Q: What does MS0 give for CaMg6Y (P4/mmm)?
A: The electronic density of states near the Fermi level (within about 0.4 eV) is 0.654 states/eV per atom.

Q: What does optPBE-vdW give for a (010) film of MgCdZn3Te5 (about 9 Å thick (on the ordered crystal's own axes), with S for the outermost Te)?
A: The EA is 4.2 eV.

Q: What does hybrid DFT (HSE06) give for In3Ga3Al2Sb8 (Cm)?
A: The calculated largest Eg near the Fermi energy is 0.414 eV and the calculated energy gap between occupied and unoccupied states is 0.414 eV.

Q: What does DFT (r2SCAN) give for tetragonal SmRu2Si2 (I4/mmm, tetragonal)?
A: The magnetic moment per atom is 1.2 μB/atom.

Q: What does DFT (PBEsol) give for O3-LiTiS2?
A: The electronic density of states near the Fermi level (within about 0.4 eV) is 0.500 states/eV per atom.

Q: What does DFT (PBEsol) give for a substitutional Ru impurity at the Ir site in tetragonal IrNi2Ge (P4/mmm, tetragonal) (1 in 8)?
A: The electronic density of states near the Fermi level (within about 0.4 eV) is 0.924 states/eV per atom.

Task: estimate the hybrid DFT (HSE06) result for a (10-10)-oriented hexagonal Mg2RhAl3 surface (P6_3/mmc, hexagonal) (4.5 Å film).
Answer: electronic density of states near the Fermi level (within about 0.2 eV) 0.421 states/eV per atom

Q: What does rev-vdW-DF2 give for tetragonal Rh2AgSe4 (I4_1/amd, tetragonal)?
A: The electronic density of states near the Fermi level (within about 0.4 eV) is 0.503 states/eV per atom.

Task: estimate the TM result for tetragonal Ti2IrAl8 (P4/mmm, tetragonal).
Answer: electronic density of states near the Fermi level (within about 0.4 eV) 0.460 states/eV per atom

Task: estimate the DFT (PBEsol) result for a (110)-oriented slab of MgZrZn2 (about 12 Å thick).
Answer: vacuum work function 4.4 eV

Task: estimate the DFT (PBEsol) result for a (1 1 0)-oriented cubic AuZnGe surface (F-43m, cubic) (8.6 Å film) (remark: doubtful).
Answer: electronic density of states near the Fermi level (within about 0.2 eV) 0.426 states/eV per atom

Task: estimate the DFT (r2SCAN) result for the (001) surface of In2HfO5 (Cmcm) (10.7 Å film).
Answer: surface energy σ 1.2 J/m²